DFT results

r2SCAN gives NbAl3 (niobium trialuminide) in I4/mmm, #139 (D0₂₂, [111] uniaxial-stress tension (transverse and shear stresses zero)) (remark: past the first instability in r2SCAN) a d_min(Nb–Al) at peak stress (neighbor pairs of the unstrained lattice) of 2.67 Å, a longest Nb-Al distance at maximum stress among pairs that are neighbours in the undeformed lattice of 3.34 Å, a shortest interatomic distance d(Al–Al) at the highest stress for pairs that were neighbours before straining of 2.6 Å and a longest Al–Al bond length at peak stress (bonds as defined in the unstrained crystal) of 3.31 Å.